Simulation summary

Formula; Symmetry; System; Method; Result
Cu2ZrCl6; P-3; -; r²SCAN+rVV10; "density 3.53 g/cm³; energy above competing phases 18 meV/atom; cohesive energy 3.92 eV/atom"
AgCsCl3; I4/mmm, No. 139; -; vdW-DF3-opt2; "density 4.27 g/cm³; energy above competing phases -36 meV/atom; states at Fermi level 0.19 per eV per atom"
BeIrOsB2; P4/nmm, No. 129; -; r2SCAN; magnetic moment 0.0 μB/atom
PbAu2Sb; Pmc21, No. 26; -; PBEsol; magnetic moment 0.0 μB/atom
AlS; P63/mmc, No. 194; -; r2SCAN; electronic permittivity by r2SCAN 5.34
Rb2PtAs2; Cmcm; temperature: 300; Boltzmann equation in PET-OMAD, on a structure that the potential relaxed and DFT didn't; "share of the lattice thermal conductivity that is tunnelling between modes at 300 K by the Boltzmann equation in a learned potential 16 %; share of the heat-carrying phonons' scattering that is by four-phonon collisions at 300 K by the Boltzmann equation in a learned potential 18 %; free path beyond which half of the heat is carried at 300 K by the Boltzmann equation in a learned potential 6.9 nm"
ZrMgAc2O6; P21/m, No. 11; -; r2SCAN; formation energy -3.6 eV/atom
InPt5P; P4/mmm, No. 123; -; isotropic Eliashberg theory in PBEsol; superconducting temperature by isotropic Eliashberg theory 0.0 K